We ran r²SCAN on HSE06 geometries on Sb on N's site in wurtzite GaN [P63mc] (charge +1, spin 1/2, about C1 symmetry, nucleus: Ga with 3 N at 1.93 Å and 1 Sb at 2.40 Å, 2.4 Å from the atom with the most spin) and found that its ⁶⁹Ga nuclear quadrupole coupling eQV_zz/h is 17.6 MHz and its ∫(ρ↑ − ρ↓) dV over the atom's Voronoi cell is -0.003 electrons.
We ran CCSD(T)//ωB97X-D3(BJ) on the gas-phase dissociation Zn(allyl)Cl → Zn(allyl) + Cl (remark: not checked against measurements) and found that its bond cleavage energy at 0 K is 4.62 eV.
When the aqueous species Sb(C6H4O2)(OH)2⁻ (seesaw, singlet, ligand bound by 2 phenolic O; ligand, in any protonation state: catecholate) is calculated with B3LYP-D4/C-PCM with no outer waters, the shortest bond length from Sb to the ligand's phenolic O is 2.083 Å, the longest bond length from Sb to the ligand's phenolic O is 2.255 Å, the minimum antimony–oxygen bond length to an OH ligand is 2.043 Å and the longest Sb–O(hydroxide) bond length is 2.095 Å.
We ran transition-state theory on HSE06-D3(BJ)//r²SCAN+rVV10 on the reaction O-H* + MoCp2H2 → O-MoH(C5H5)2* + H2 (MoCp2H2 = bis(cyclopentadienyl)dihydridomolybdenum) on monoclinic ZrO2(-111), hydroxylated (4.5 bridging OH per nm²) (1.33 nm² slab cell, gas phase at 10 Pa) (remark: r2SCAN+rVV10 missed its lab check on sticking probabilities; includes a rearrangement of the surface; with estimated vibrations) and found that its lg(k/s⁻¹) for the reaction starting from the adsorbed state, 250 °C is -7.6.
We ran r²SCAN+rVV10 on anatase-phase TiO2 in which 1 Y and 1 P replace Ti atoms in a cell of 8 formula units (most stable configuration found, cell and ions fully relaxed, Cm symmetry) (remark: not checked against measurements; the anatase cell is partly reconstructed) and found that its effective number of nearest neighbors around Y is 6.7, its largest Y displacement magnitude u_max from ideal positions is 0.83 Å, its mean P–X distance (X = bonded atom) is 1.616 Å, its shortest P bond length is 1.550 Å, its effective number of nearest neighbors around P is 4.6 and its largest P displacement magnitude u_max from ideal positions is 0.86 Å.
We ran ωB97M-V//r²SCAN+rVV10 on the etch step (*O)2SiF2 + HF(g) + H2O(g) → (*O)SiF3 + *OH + H2O(g) (HF breaking the Si-O back bond, with H2O as the proton's relay) on α-quartz SiO2(0001) with 9.7 geminal silanols per nm² (1.44 nm² cell) (remark: not checked against measurements) and found that its coadsorption energy of the two molecules before reaction (negative = bound) is -1.20 eV, its energy of reaction between the separated reactants and the separated products is -0.02 eV, its minimum ΔE_rxn over the sites sampled (separated reactants → separated products) is -0.37 eV and its energy of reaction from the isolated reactants to the adsorbed products, without desorption is -0.58 eV.
When an In atom (bonded to 6 O at 2.10 to 2.34 Å) in amorphous In-Ga-Zn oxide (In:Ga:Zn = 3:1:1) (defect-free, quenched sample 4) is calculated with r2SCAN (remark: such values missed their lab check, which had only other elements; a learned potential made the glass), the quadrupole coupling constant C_Q of ¹¹⁵In is -197 MHz and the quadrupolar asymmetry parameter η_Q is 0.60.
We ran RPBE on a pseudomorphic Nb overlayer on Pd(111) (remark: the same calculation in r2SCAN+rVV10 missed its lab check on wetting; the slab's magnetism may be an artefact) and found that its layer 3 addition energy per atom, relative to the equilibrium bulk metal is 0.21 eV.
When butanethiol adsorbed on amorphous WO3 with an OH density of 4.1 nm⁻², as a model of native W oxide (1.46 nm² of surface per supercell) is calculated with transition-state theory on r²SCAN+rVV10 (remark: not checked against measurements; one patch of a glass that a learned potential made), the activation energy for molecular desorption from the Arrhenius equation at 250 °C is 0.78 eV, the log10 of the pre-exponential factor for molecular desorption in s⁻¹ at 250 °C is 17.2, the lg(k_des/s⁻¹), molecular desorption, T = 150 °C is 8.0, the lg(k_des/s⁻¹), molecular desorption, T = 250 °C is 9.8, the lg(k_des/s⁻¹), molecular desorption, T = 350 °C is 10.9 and the lg(k_des/s⁻¹), molecular desorption, T = 450 °C is 11.8.
We ran LAK + Boltzmann transport on thin melt-quenched SiO2 film on hcp Ru(0001) (38×10¹⁸ atoms/m² layer, arithmetic mean of 2 samples, lateral supercell area 101 Å²) (remark: the same calculation in r2SCAN missed its lab check; a learned potential made the layer) and found that its surface diffuseness 1 − p (0 = fully specular) is 0.496 and its surface-scattering contribution to the resistivity–thickness product per surface, thick-film limit is 3.56 μΩ cm nm.
We ran RPBE on rescaled r²SCAN geometries on a freestanding 1.18 nm thick membrane with (111) surface orientation, made of Al3Sc [Pm-3m, cubic] (slab of 5 atomic layers, ordered H adlayer (3.5 atoms/nm²) on the top surface, 300 K, transport along [10-1]) (remark: not checked against measurements) and found that its ballistic conductance per unit width at E − E_F = -0.2 eV is 5.32 G₀/nm, its ballistic conductance per unit width at E − E_F = -0.1 eV is 4.87 G₀/nm, its ballistic conductance per unit width at E − E_F = +0.1 eV is 5.56 G₀/nm and its ballistic conductance per unit width at E − E_F = +0.2 eV is 5.51 G₀/nm.
When an O dangling bond (back-bonded to two Hf atoms) with added H near the amorphous HfO2/monolayer WSe2 interface (at a depth of 1.2 Å in amorphous HfO2 from interface 2) is calculated with r²SCAN+rVV10 (remark: one site in one model; a lower structure may be missing; not checked against measurements), the passivation reaction energy (negative if exothermic) exchanging atoms with H2 molecules (Fermi level at mid-gap of monolayer WSe2) is -1.21 eV.
When a Ga-on-Sn substitution (GaSn) in rutile O2Sn [P42/mnm, tetragonal] (charge 0, spin 1/2, about C2v symmetry, nucleus: Ga with 6 O at 1.90 to 2.20 Å, part of the defect, 2.2 Å from the atom with the most spin) is calculated with HSE06, the ⁶⁹Ga nuclear quadrupole coupling eQV_zz/h is -10.3 MHz, the electric field gradient asymmetry parameter is 0.05, the ∫(ρ↑ − ρ↓) dV over the atom's Voronoi cell is -0.006 electrons, the s-orbital spin population in the atom's PAW sphere is -0.002 electrons, the atomic p spin population ρ_p (PAW sphere) is -0.004 electrons and the d contribution to the site's PAW-sphere spin magnetisation is -0.002 electrons.
We ran HSE06-D3//r²SCAN+rVV10 on adsorbed HF on a-Si2N2O with coverages of 1.7 nm⁻² NH2, 3.4 nm⁻² OH and 3.4 nm⁻² NH (adsorbed as the whole molecule, 0.85 per square nanometre) (remark: not checked against measurements; one small patch, and a learned potential made the glass; the surface is metastable, as it has a lower form) and found that its adsorption energy, negative when adsorption is favourable is -0.84 eV.
We ran r2SCAN on a Zn atom (bonded to 4 O; 2.58 Å from the defect) at interstitial H (charge +1; as a hydroxyl; nearest metals Ga at 2.4 Å, Zn at 2.6 Å, In at 2.7 Å, Ga at 2.8 Å and In at 2.9 Å) in amorphous In-Ga-Zn-O (In:Ga:Zn = 2:2:1) (remark: such values missed their lab check; a learned potential made the glass) and found that its zinc-67 quadrupolar coupling C_Q is -35.2 MHz and its quadrupolar asymmetry parameter η_Q is 0.05.
We ran ωB97X-D3(BJ) on gaseous MnO(OH)2⁺ (triplet, cation of: dihydroxooxomanganese) (remark: a ground state's spin is unsure) and found that its Hirshfeld partial charge on manganese is 0.86 e, its Hirshfeld charge q of the O atom bonded only to the central Mn is -0.02 e, its Hirshfeld group charge of each hydroxido ligand is 0.08 e, its unpaired spin population on manganese from Hirshfeld analysis is 2.11, its Hirshfeld spin population of the monatomic O ligand on the central Mn is -0.39 and its Hirshfeld spin population on each OH ligand is 0.14.
We ran LDA on ZrO2:(Si,Ce) in the polar Pca2₁ phase, on 6.25% and 6.25% of cation sites respectively (unstressed, disorder represented by a single Zr28Si2Ce2O64 quasirandom cell) (remark: not checked against measurements) and found that its lattice parameter a is 5.221 Å, its unit-cell edge b is 5.021 Å and its c is 5.032 Å.
We ran RPBE//r²SCAN+rVV10 on the reaction Zn(OCH3)* + F* + Si(CH3)3(OCH3)(g) → Zn(OCH3)2* + SiF(CH3)3(g) at a top Zn atom (originally bonded to 5 F) on ZnF2(110) (periodic surface cell, 1.65 nm² in area) (remark: not checked against measurements) and found that its ΔE_uptake of the ligand is -0.13 eV.
We ran unimolecular rate theory on r²SCAN-D4//PBE0-D3(BJ) on gaseous NH2CH2CH2NH2 (10 Pa mixed with 100 Pa of N2) (remark: the same calculation in ωB97M-V missed its lab check on main-group rates) and found that its log10 of the upper limit to the total single-step unimolecular decomposition rate in s⁻¹ at 100 °C is -19.7, its log10 of the upper limit to the total single-step unimolecular decomposition rate in s⁻¹ at 200 °C is -11.5, its log10 of the upper limit to the total single-step unimolecular decomposition rate in s⁻¹ at 300 °C is -6.4, its log10 of the upper limit to the total single-step unimolecular decomposition rate in s⁻¹ at 400 °C is -2.9 and its conservative (lower-bound) decomposition temperature, total one-step unimolecular rate of 0.01 s⁻¹ is 435 °C.
When a substitutional Pt atom (PtAu) in Au [Fm-3m, cubic] is calculated with LAK + defect scattering theory (remark: spin-orbit coupling would change it), the dρ_0/dc (c → 0) is 0.634 μΩ cm per at.%.
When the polar dissociation of an isolated OCH2CF3 molecule by electron impact to isomerized CF3CH2⁺ and O⁻ (parent molecule: 2,2,2-trifluoroethoxyl radical) is calculated with ωB97M-V//ωB97X-D3(BJ) (remark: not checked against measurements), the 0 K thermochemical limit for the reaction is 11.35 eV.
When the reaction CH3N(CH3)CHCH2* → CH3N(CH3)CCH2* + H* on Al/Ni-terminated NiAl(110) is calculated with r²SCAN+rVV10//rev-vdW-DF2 (remark: the same calculation in rev-vdW-DF2 missed its lab check), the forward activation barrier from the adsorbed reactant is 1.01 eV and the TS energy vs. gas-phase reactant is -0.16 eV.
We ran r2SCAN on the Σ5 (790)/(11 -3 0)[001] asymmetric tilt grain boundary in bcc W and found that its shortest W–W interatomic distance is 2.53 Å.
We ran LAK on Li2Pt [P6/mmm, hexagonal] (crystal structure from r2SCAN) (remark: the lattice has imaginary phonons at 295 K in one or more functionals) and found that its ρλ along the a axis at constant λ is 28.2 ×10⁻¹⁶ Ω m², its ρ₀λ product along c (constant mean free path approximation) is 6.60 ×10⁻¹⁶ Ω m² and its resistivity × mean free path (constant MFP, based on direction-averaged conductivity) is 13.5 ×10⁻¹⁶ Ω m².